DFT results

Li4BeGeSi2 in P3m1; DFT-r2SCAN; net magnetic moment 0.00 μB per atom
LiRhH in No. 123; DFT-r2SCAN; net magnetic moment 0.00 μB per atom
Li2MgGa3 in No. 141; DFT-r2SCAN; net magnetic moment 0.00 μB per atom
K2PbIn2O6 in No. 12; DFT-r2SCAN; net magnetic moment 0.00 μB per atom
CdZnGeSe4 in No. 82; r2SCAN+rVV10; net magnetic moment 0.00 μB per atom
LiSrBi2 in No. 129; DFT-r2SCAN; net magnetic moment 0.00 μB per atom
LiSn in I4/mmm; DFT-r2SCAN; net magnetic moment 0.00 μB per atom
LiNb2ReIn2 in No. 123; DFT-PBEsol; net magnetic moment 0.00 μB per atom
Sc3AlB in Pm-3m; DFT-PBEsol; net magnetic moment 0.00 μB per atom
half-Heusler ScAuSn in F-43m; DFT-r2SCAN; net magnetic moment 0.00 μB per atom
MgSbS2Br in C2/m; rev-vdW-DF2; net magnetic moment 0.00 μB per atom
rock-salt mercury telluride; r2SCAN+rVV10; net magnetic moment 0.00 μB per atom